Relaxed structures from a DFT study of the ligand transfer F* + BCl3 → Cl* + BFCl2, which hands Cl to a top Hf atom (originally bonded to 6 F) on amorphous HfOF2

They can include metastable forms and reference structures, such as a clean host or a free molecule. Learned potentials proposed many of the starting structures, and made any amorphous part.

A slab (BCl3F52Hf26O26), relaxed in r2SCAN+rVV10 with the first 36 atoms held:
108
Lattice="11.8 0 0 0 11.8 0 0 0 27.5" pbc="T T F"
F 8.302 3.018 6
F 3.425 2.494 6.614
F 1.346 1.052 7.099
F 0.21 4.776 7.08
F 6.943 0.965 7.198
F 10.165 1.207 7.404
F 5.303 10.45 7.397
O 11.278 10.572 7.471
O 2.032 9.123 7.688
Hf 8.49 2.426 7.787
F 11.496 7.227 7.981
Hf 2.991 1.745 8.289
F 5.58 5.36 8.307
F 3.144 11.524 8.331
F 10.253 3.521 8.374
Hf 11.736 0.439 8.486
Hf 0.27 9.194 8.462
Hf 3.799 9.376 8.499
O 4.122 7.472 8.623
O 7.626 3.801 8.783
Hf 11.379 5.32 8.775
F 4.939 1.356 8.904
F 7.758 10.149 8.856
Hf 6.371 11.631 8.862
F 3.465 3.66 9.016
F 1.748 5.72 8.99
F 9.46 5.774 9.131
O 8.056 1.02 9.328
O 1.35 1.747 9.431
Hf 3.831 5.732 9.371
F 10.28 8.85 9.618
Hf 7.201 5.455 9.745
O 7.505 7.398 9.68
O 0.691 10.729 9.743
O 5.174 10.18 9.813
O 10.751 1.074 10.111
F 0.14 4.148 10.287
F 2.735 9.284 10.304
Hf 8.424 8.904 10.457
F 11.457 6.669 10.61
O 5.378 5.467 10.719
F 6.279 0.157 10.898
F 9.155 10.893 10.974
Hf 8.934 1.135 11.116
Hf 0.347 2.283 11.2
F 3.098 6.329 11.168
F 3.437 11.625 11.157
F 9.8 2.932 11.291
F 7.254 2.461 11.488
F 8.004 5.102 11.56
F 4.78 8.195 11.626
Hf 1.571 10.551 11.64
O 2.179 2.958 11.731
O 7.003 9.547 11.734
Hf 5.046 10.347 11.886
O 0.449 9.025 12.135
O 0.83 0.538 12.234
F 4.764 2.449 12.155
O 9.184 8.171 12.185
Hf 4.827 6.289 12.521
Hf 11.144 7.384 12.518
F 7.84 0.598 12.833
F 10.22 0.787 12.819
O 11.639 3.003 13.05
O 3.174 10.038 12.975
O 6.689 6.756 13.102
F 5.375 0.216 13.171
F 6.192 4.243 13.182
O 10.027 5.669 13.172
Hf 6.451 2.058 13.334
Hf 3.142 3.022 13.337
O 0.714 6.083 13.315
O 3.624 4.95 13.417
Hf 7.426 8.609 13.467
F 8.172 3.121 13.815
Hf 8.071 5.293 13.834
O 5.607 9.42 13.843
O 3.889 7.349 13.992
Hf 11.762 1.147 14.136
F 2.049 1.556 14.338
Hf 11.366 4.58 14.285
F 8.344 10.237 14.343
F 11.004 8.253 14.472
F 4.838 2.401 14.576
F 1.753 4.034 14.602
Hf 2.322 6.184 14.691
F 8.461 7.283 14.698
Hf 3.691 9.226 14.702
O 0.225 11.11 14.67
F 7.185 1.022 15.131
O 1.849 8.149 15.067
F 9.916 0.935 15.303
F 9.599 4.577 15.286
F 7.069 5.146 15.446
F 11.599 2.717 15.487
Hf 0.409 9.449 15.664
F 0.43 5.714 15.776
F 2.339 10.35 15.847
Hf 8.541 11.504 15.978
F 3.143 5.718 16.343
F 10.051 10.239 16.276
Cl 4.915 11.201 16.36
F 7.199 9.879 16.614
Cl 5.092 8.21 16.789
B 5.87 9.867 17.258
F 0.369 9.29 17.545
F 8.319 0.326 17.725
Cl 6.007 10.098 19.001

A slab (BCl3F52Hf26O26), relaxed in r2SCAN+rVV10 with the first 36 atoms held:
108
Lattice="11.8 0 0 0 11.8 0 0 0 27.5" pbc="T T F"
F 8.302 3.018 6
F 3.425 2.494 6.614
F 1.346 1.052 7.099
F 0.21 4.776 7.08
F 6.943 0.965 7.198
F 10.165 1.207 7.404
F 5.303 10.45 7.397
O 11.278 10.572 7.471
O 2.032 9.123 7.688
Hf 8.49 2.426 7.787
F 11.496 7.227 7.981
Hf 2.991 1.745 8.289
F 5.58 5.36 8.307
F 3.144 11.524 8.331
F 10.253 3.521 8.374
Hf 11.736 0.439 8.486
Hf 0.27 9.194 8.462
Hf 3.799 9.376 8.499
O 4.122 7.472 8.623
O 7.626 3.801 8.783
Hf 11.379 5.32 8.775
F 4.939 1.356 8.904
F 7.758 10.149 8.856
Hf 6.371 11.631 8.862
F 3.465 3.66 9.016
F 1.748 5.72 8.99
F 9.46 5.774 9.131
O 8.056 1.02 9.328
O 1.35 1.747 9.431
Hf 3.831 5.732 9.371
F 10.28 8.85 9.618
Hf 7.201 5.455 9.745
O 7.505 7.398 9.68
O 0.691 10.729 9.743
O 5.174 10.18 9.813
O 10.751 1.074 10.111
F 0.122 4.134 10.293
F 2.734 9.27 10.294
Hf 8.415 8.897 10.488
F 11.494 6.655 10.567
O 5.387 5.485 10.725
F 6.28 0.168 10.896
F 9.158 10.897 10.967
Hf 8.937 1.13 11.113
F 3.427 11.64 11.101
Hf 0.351 2.273 11.215
F 3.122 6.312 11.184
F 9.81 2.919 11.335
F 7.241 2.49 11.486
F 8.002 5.124 11.569
Hf 1.566 10.549 11.619
O 2.174 2.967 11.74
F 4.766 8.187 11.676
O 7.021 9.563 11.782
Hf 5.063 10.363 11.86
O 0.45 9.01 12.11
F 4.747 2.518 12.157
O 9.202 8.125 12.169
O 0.824 0.52 12.255
Hf 11.142 7.361 12.456
Hf 4.879 6.27 12.56
F 7.824 0.636 12.825
F 10.227 0.769 12.834
O 3.162 10.086 12.911
F 5.336 0.258 13.143
O 11.67 2.955 13.088
O 10.061 5.625 13.128
O 6.719 6.86 13.139
F 6.14 4.382 13.15
Hf 6.417 2.075 13.313
O 0.73 6.116 13.336
Hf 3.114 3.058 13.361
O 3.575 4.986 13.45
Hf 7.489 8.714 13.59
Hf 8.078 5.36 13.815
O 5.595 9.482 13.811
F 8.074 3.152 13.852
F 8.826 10.32 13.886
O 3.959 7.304 14.117
Hf 11.769 1.091 14.161
Hf 11.37 4.572 14.284
F 2.042 1.578 14.354
F 10.96 8.226 14.4
F 4.84 2.462 14.572
Hf 3.724 9.242 14.579
F 1.735 4.065 14.655
Hf 2.307 6.238 14.728
F 8.555 7.262 14.679
O 0.484 11.041 14.742
F 7.112 0.887 15.096
O 1.851 8.331 15.12
F 9.972 0.721 15.304
F 9.605 4.58 15.266
F 7.079 5.185 15.427
F 11.557 2.656 15.491
F 7.39 9.556 15.64
Hf 0.233 9.375 15.665
F 0.381 5.755 15.767
Hf 8.456 11.277 15.751
F 10.081 10.084 16.203
F 3.83 10.307 16.159
F 3.018 5.781 16.421
F 1.049 10.374 17.366
F 8.135 11.593 17.563
Cl 11.708 8.032 17.822
B 0.843 9.625 18.639
Cl 2.399 9.106 19.297
Cl 11.504 10.512 19.667

A slab (BCl3F52Hf26O26), relaxed in r2SCAN+rVV10 with the first 36 atoms held:
108
Lattice="11.8 0 0 0 11.8 0 0 0 27.5" pbc="T T F"
F 8.302 3.018 6
F 3.425 2.494 6.614
F 1.346 1.052 7.099
F 0.21 4.776 7.08
F 6.943 0.965 7.198
F 10.165 1.207 7.404
F 5.303 10.45 7.397
O 11.278 10.572 7.471
O 2.032 9.123 7.688
Hf 8.49 2.426 7.787
F 11.496 7.227 7.981
Hf 2.991 1.745 8.289
F 5.58 5.36 8.307
F 3.144 11.524 8.331
F 10.253 3.521 8.374
Hf 11.736 0.439 8.486
Hf 0.27 9.194 8.462
Hf 3.799 9.376 8.499
O 4.122 7.472 8.623
O 7.626 3.801 8.783
Hf 11.379 5.32 8.775
F 4.939 1.356 8.904
F 7.758 10.149 8.856
Hf 6.371 11.631 8.862
F 3.465 3.66 9.016
F 1.748 5.72 8.99
F 9.46 5.774 9.131
O 8.056 1.02 9.328
O 1.35 1.747 9.431
Hf 3.831 5.732 9.371
F 10.28 8.85 9.618
Hf 7.201 5.455 9.745
O 7.505 7.398 9.68
O 0.691 10.729 9.743
O 5.174 10.18 9.813
O 10.751 1.074 10.111
F 0.134 4.15 10.29
F 2.736 9.277 10.295
Hf 8.415 8.903 10.491
F 11.466 6.681 10.615
O 5.385 5.455 10.716
F 6.308 0.137 10.908
F 9.137 10.89 10.971
Hf 8.93 1.133 11.119
Hf 0.346 2.28 11.19
F 3.117 6.316 11.176
F 3.454 11.634 11.152
F 9.793 2.93 11.291
F 7.248 2.459 11.481
F 8 5.124 11.565
F 4.808 8.178 11.646
Hf 1.576 10.553 11.621
O 2.18 2.966 11.711
O 7.015 9.536 11.816
Hf 5.058 10.343 11.889
F 4.772 2.45 12.145
O 0.452 9.033 12.135
O 0.858 0.54 12.23
O 9.199 8.189 12.209
Hf 4.864 6.248 12.529
Hf 11.148 7.392 12.524
F 10.259 0.75 12.765
F 7.861 0.623 12.865
O 3.165 10.015 12.924
O 11.646 2.989 13.04
O 10.073 5.619 13.105
F 5.39 0.224 13.179
F 6.184 4.28 13.165
O 6.693 6.788 13.158
Hf 6.457 2.077 13.338
Hf 3.144 3.008 13.317
O 0.729 6.098 13.325
O 3.63 4.93 13.422
Hf 7.44 8.62 13.578
F 8.184 3.148 13.772
Hf 8.112 5.305 13.802
O 5.565 9.453 13.883
O 3.88 7.307 13.974
Hf 11.778 1.15 14.118
F 2.064 1.552 14.33
Hf 11.381 4.573 14.266
F 11.04 8.3 14.492
F 8.268 10.289 14.482
F 4.84 2.42 14.568
F 1.75 4.023 14.58
F 8.655 7.209 14.574
Hf 3.676 9.172 14.628
Hf 2.323 6.154 14.695
O 0.275 11.132 14.717
O 1.855 8.139 15.093
F 9.892 1.006 15.17
F 7.185 1.159 15.163
F 9.621 4.579 15.262
F 7.114 5.172 15.424
F 11.625 2.705 15.48
Hf 0.458 9.468 15.678
F 0.429 5.698 15.774
F 2.502 10.386 15.811
F 6.982 8.379 15.879
Hf 8.566 11.652 16.048
F 10.013 10.317 16.316
F 3.108 5.652 16.352
Cl 6.301 10.767 16.936
Cl 4.572 8.303 17.031
B 6.378 8.796 17.06
F 0.428 9.376 17.561
F 8.731 0.618 17.747
Cl 7.236 8.295 18.518

A slab (BCl3F52Hf26O26), relaxed in r2SCAN+rVV10 with the first 36 atoms held:
108
Lattice="11.8 0 0 0 11.8 0 0 0 27.5" pbc="T T F"
F 8.302 3.018 6
F 3.425 2.494 6.614
F 1.346 1.052 7.099
F 0.21 4.776 7.08
F 6.943 0.965 7.198
F 10.165 1.207 7.404
F 5.303 10.45 7.397
O 11.278 10.572 7.471
O 2.032 9.123 7.688
Hf 8.49 2.426 7.787
F 11.496 7.227 7.981
Hf 2.991 1.745 8.289
F 5.58 5.36 8.307
F 3.144 11.524 8.331
F 10.253 3.521 8.374
Hf 11.736 0.439 8.486
Hf 0.27 9.194 8.462
Hf 3.799 9.376 8.499
O 4.122 7.472 8.623
O 7.626 3.801 8.783
Hf 11.379 5.32 8.775
F 4.939 1.356 8.904
F 7.758 10.149 8.856
Hf 6.371 11.631 8.862
F 3.465 3.66 9.016
F 1.748 5.72 8.99
F 9.46 5.774 9.131
O 8.056 1.02 9.328
O 1.35 1.747 9.431
Hf 3.831 5.732 9.371
F 10.28 8.85 9.618
Hf 7.201 5.455 9.745
O 7.505 7.398 9.68
O 0.691 10.729 9.743
O 5.174 10.18 9.813
O 10.751 1.074 10.111
F 0.123 4.131 10.293
F 2.727 9.266 10.29
Hf 8.41 8.9 10.49
F 11.495 6.663 10.563
O 5.387 5.472 10.719
F 6.273 0.171 10.89
F 9.161 10.898 10.966
Hf 8.94 1.133 11.11
F 3.425 11.639 11.116
Hf 0.355 2.271 11.223
F 3.126 6.314 11.182
F 9.811 2.922 11.333
F 7.238 2.498 11.485
F 7.997 5.132 11.571
F 4.803 8.175 11.645
Hf 1.567 10.546 11.623
O 2.175 2.97 11.748
O 7.022 9.569 11.79
Hf 5.054 10.351 11.86
O 0.428 9.031 12.145
F 4.745 2.52 12.162
O 9.194 8.134 12.176
O 0.828 0.518 12.272
Hf 4.893 6.261 12.544
Hf 11.132 7.362 12.454
F 7.824 0.635 12.806
F 10.23 0.784 12.842
O 3.167 10.022 12.886
F 5.346 0.25 13.136
O 11.668 2.971 13.09
F 6.134 4.398 13.147
O 10.051 5.629 13.128
O 6.718 6.87 13.145
Hf 6.419 2.065 13.308
O 0.726 6.106 13.306
Hf 3.116 3.072 13.368
O 3.579 4.999 13.455
Hf 7.489 8.723 13.597
Hf 8.07 5.366 13.823
O 5.585 9.481 13.824
F 8.064 3.16 13.853
F 8.802 10.349 13.9
O 3.935 7.34 14.041
Hf 11.766 1.11 14.178
Hf 11.365 4.586 14.284
F 2.025 1.625 14.366
F 10.94 8.145 14.417
F 4.842 2.457 14.571
Hf 3.727 9.222 14.593
F 1.728 4.095 14.661
Hf 2.294 6.265 14.693
F 8.539 7.269 14.692
O 0.517 11.103 14.824
F 7.148 0.885 15.075
O 1.855 8.35 15.069
F 9.974 0.69 15.316
F 9.599 4.6 15.271
F 3.582 11.328 15.317
F 7.068 5.188 15.432
F 11.529 2.682 15.496
Hf 0.204 9.392 15.623
F 7.371 9.568 15.648
F 0.376 5.82 15.751
Hf 8.445 11.273 15.787
F 10.031 9.999 16.152
F 3.03 5.838 16.386
B 3.942 11.452 16.712
F 5.128 0.238 16.845
Cl 4.267 9.443 17.069
F 0.556 9.347 17.471
Cl 2.584 0.232 17.697
Cl 8.159 11.697 18.031

A slab (BCl3F52Hf26O26), relaxed in r2SCAN+rVV10 with the first 36 atoms held:
108
Lattice="11.8 0 0 0 11.8 0 0 0 27.5" pbc="T T F"
F 8.302 3.018 6
F 3.425 2.494 6.614
F 1.346 1.052 7.099
F 0.21 4.776 7.08
F 6.943 0.965 7.198
F 10.165 1.207 7.404
F 5.303 10.45 7.397
O 11.278 10.572 7.471
O 2.032 9.123 7.688
Hf 8.49 2.426 7.787
F 11.496 7.227 7.981
Hf 2.991 1.745 8.289
F 5.58 5.36 8.307
F 3.144 11.524 8.331
F 10.253 3.521 8.374
Hf 11.736 0.439 8.486
Hf 0.27 9.194 8.462
Hf 3.799 9.376 8.499
O 4.122 7.472 8.623
O 7.626 3.801 8.783
Hf 11.379 5.32 8.775
F 4.939 1.356 8.904
F 7.758 10.149 8.856
Hf 6.371 11.631 8.862
F 3.465 3.66 9.016
F 1.748 5.72 8.99
F 9.46 5.774 9.131
O 8.056 1.02 9.328
O 1.35 1.747 9.431
Hf 3.831 5.732 9.371
F 10.28 8.85 9.618
Hf 7.201 5.455 9.745
O 7.505 7.398 9.68
O 0.691 10.729 9.743
O 5.174 10.18 9.813
O 10.751 1.074 10.111
F 0.119 4.135 10.294
F 2.727 9.268 10.291
Hf 8.41 8.901 10.489
F 11.492 6.668 10.567
O 5.385 5.475 10.723
F 6.297 0.156 10.893
F 9.153 10.894 10.976
Hf 8.938 1.131 11.115
F 3.432 11.638 11.117
Hf 0.355 2.273 11.218
F 3.118 6.319 11.178
F 9.811 2.918 11.338
F 7.236 2.487 11.477
F 8.001 5.122 11.566
F 4.79 8.181 11.646
Hf 1.568 10.549 11.623
O 2.173 2.99 11.74
O 7.016 9.55 11.792
Hf 5.059 10.357 11.865
O 0.425 9.036 12.141
F 4.741 2.511 12.156
O 9.191 8.142 12.182
O 0.843 0.526 12.262
Hf 4.875 6.276 12.54
Hf 11.132 7.366 12.46
F 7.841 0.649 12.829
F 10.251 0.761 12.827
O 3.165 10.031 12.895
F 5.366 0.255 13.126
O 11.672 2.97 13.088
F 6.148 4.346 13.147
O 10.065 5.615 13.111
O 6.708 6.834 13.14
Hf 6.422 2.078 13.312
O 0.729 6.119 13.309
Hf 3.121 3.081 13.357
O 3.587 5.011 13.458
Hf 7.472 8.679 13.589
F 8.101 3.144 13.836
Hf 8.084 5.332 13.808
O 5.584 9.479 13.825
F 8.66 10.339 14.027
O 3.942 7.359 14.054
Hf 11.782 1.12 14.172
F 2.041 1.632 14.347
Hf 11.378 4.587 14.281
F 10.921 8.183 14.419
F 4.835 2.455 14.569
F 8.572 7.219 14.644
Hf 3.715 9.245 14.604
F 1.738 4.106 14.657
Hf 2.296 6.28 14.696
O 0.556 11.114 14.806
O 1.838 8.355 15.034
F 7.133 0.939 15.107
F 9.984 0.748 15.285
F 9.61 4.59 15.263
F 3.768 11.385 15.279
F 7.079 5.164 15.418
F 11.563 2.693 15.496
Hf 0.208 9.417 15.619
F 0.377 5.827 15.749
Hf 8.452 11.378 15.878
F 10.088 10.138 16.191
Cl 7.2 9.303 16.257
F 3.024 5.874 16.398
B 3.97 11.506 16.706
F 5.209 0.117 16.979
Cl 3.904 9.507 17.139
Cl 2.612 0.537 17.503
F 0.586 9.369 17.462
F 8.386 0.141 17.655

A slab (ClF51Hf26O26), relaxed in r2SCAN+rVV10 with the first 36 atoms held:
104
Lattice="11.8 0 0 0 11.8 0 0 0 27.5" pbc="T T F"
F 8.302 3.018 6
F 3.425 2.494 6.614
F 1.346 1.052 7.099
F 0.21 4.776 7.08
F 6.943 0.965 7.198
F 10.165 1.207 7.404
F 5.303 10.45 7.397
O 11.278 10.572 7.471
O 2.032 9.123 7.688
Hf 8.49 2.426 7.787
F 11.496 7.227 7.981
Hf 2.991 1.745 8.289
F 5.58 5.36 8.307
F 3.144 11.524 8.331
F 10.253 3.521 8.374
Hf 11.736 0.439 8.486
Hf 0.27 9.194 8.462
Hf 3.799 9.376 8.499
O 4.122 7.472 8.623
O 7.626 3.801 8.783
Hf 11.379 5.32 8.775
F 4.939 1.356 8.904
F 7.758 10.149 8.856
Hf 6.371 11.631 8.862
F 3.465 3.66 9.016
F 1.748 5.72 8.99
F 9.46 5.774 9.131
O 8.056 1.02 9.328
O 1.35 1.747 9.431
Hf 3.831 5.732 9.371
F 10.28 8.85 9.618
Hf 7.201 5.455 9.745
O 7.505 7.398 9.68
O 0.691 10.729 9.743
O 5.174 10.18 9.813
O 10.751 1.074 10.111
F 0.122 4.134 10.294
F 2.728 9.268 10.293
Hf 8.415 8.897 10.488
F 11.497 6.664 10.568
O 5.387 5.481 10.722
F 6.269 0.175 10.894
F 9.161 10.898 10.967
Hf 8.941 1.131 11.111
F 3.423 11.642 11.099
Hf 0.352 2.273 11.219
F 3.124 6.316 11.182
F 9.816 2.919 11.339
F 7.245 2.496 11.485
F 8.003 5.122 11.567
Hf 1.566 10.552 11.619
O 2.176 2.96 11.739
F 4.768 8.186 11.673
O 7.021 9.567 11.777
Hf 5.06 10.363 11.86
O 0.44 9.03 12.148
F 4.749 2.518 12.155
O 9.202 8.133 12.172
O 0.819 0.517 12.267
Hf 11.14 7.361 12.464
Hf 4.884 6.266 12.556
F 7.818 0.631 12.808
F 10.224 0.778 12.847
O 3.161 10.083 12.905
F 5.33 0.258 13.144
O 11.675 2.962 13.093
F 6.136 4.392 13.146
O 10.057 5.626 13.126
O 6.724 6.862 13.127
Hf 6.418 2.067 13.307
O 0.731 6.1 13.319
Hf 3.115 3.061 13.36
O 3.57 4.986 13.437
Hf 7.484 8.715 13.585
Hf 8.074 5.362 13.815
O 5.592 9.484 13.806
F 8.063 3.149 13.862
F 8.805 10.34 13.891
O 3.983 7.294 14.123
Hf 11.769 1.103 14.173
Hf 11.37 4.582 14.284
F 2.042 1.597 14.36
F 10.947 8.153 14.423
F 4.846 2.465 14.57
Hf 3.717 9.229 14.573
F 1.731 4.072 14.659
Hf 2.309 6.243 14.713
F 8.54 7.263 14.682
O 0.544 11.103 14.826
F 7.125 0.851 15.083
O 1.854 8.309 15.065
F 9.979 0.679 15.318
F 9.601 4.591 15.266
F 7.07 5.187 15.425
F 11.538 2.666 15.497
Hf 0.237 9.391 15.626
F 7.377 9.545 15.64
F 0.376 5.793 15.762
Hf 8.454 11.25 15.773
F 10.05 9.997 16.155
F 3.793 10.271 16.172
F 3.016 5.775 16.407
F 0.595 9.405 17.473
Cl 8.077 11.678 18.007
